We ran vdW-DF on the Cd2V2O7 (110) surface (C2/m) (11.1 Å film) (remark: doubtful: it includes the strain energy of another functional's geometry) and found that its surface energy is 0.47 J/m2.

When the (100) surface of HfVO4 (Cmmm) (6.5 Å film) is calculated with PBE (remark: doubtful: it includes the strain energy of another functional's geometry), the surface energy is 0.40 J/m2.

When the MgCd4SSe4 (100) surface (Imm2) (4.3 Å film) is calculated with PBEsol, the surface energy is 0.33 J/m2.

We ran PBE on the α-Sc (0001) surface (20.6 Å film) and found that its surface energy is 1.28 J/m2.

We ran PBEsol on the TaNb4Ru5 (100) surface (C2/m) (19.9 Å film) and found that its surface energy is 2.64 J/m2.

When the SrHfSbBi (11-20) surface (R3m) (6.4 Å film) is calculated with optB88-vdW (remark: doubtful: it includes the strain energy of another functional's geometry), the surface energy is 0.85 J/m2.

Experiment gives W (Im-3m) a mean surface energy of 2.9 J/m² (crystal-vapor). We ran EAM (force field) on the W (110) surface (13.4 Å film) and found that its surface energy is 2.31 J/m2.

We ran PBE on the (110) surface of CSi2 (Imma) (7.6 Å film) (remark: doubtful: it includes the strain energy of another functional's geometry) and found that its surface energy is 1.21 J/m2.

When the (111) surface of LuIn3 (Pm-3m) (10.4 Å film) is calculated with PET-OMAD-S (machine-learned potential), the surface energy is 0.66 J/m2.

When the (001) surface plane of altaite (PbTe) (19.3 Å film) is calculated with PBE (remark: doubtful: it includes the strain energy of another functional's geometry), the surface energy is 0.15 J/m2.

We ran PBE on the (010) surface of WVO4 (Cmmm) (13.7 Å film) and found that its surface energy is 0.70 J/m2.

We ran PET-OMAD-S+D3(BJ) (machine-learned potential) on the InSe (010) surface (Pnnm) (11.1 Å film) and found that its surface energy is 0.72 J/m2.